amorphous InGaZnO₄ quenched at 270 K/ps, O atom (bonded to 1 In, 1 Ga and 2 Zn; 3.70 Å from the defect) at an O vacancy (charge +2; the missing O was bonded to 1 In and 2 Zn; nearest metals Zn at 2.6 Å, Zn at 2.7 Å, In at 3.1 Å, Zn at 3.5 Å and Ga at 3.6 Å)
functional: r²SCAN
remark: such values missed their lab check; a learned potential made the glass; includes a lasting rearrangement of the glass
NQCC C_Q for ¹⁷O: 1.20 MHz
η_Q: 0.42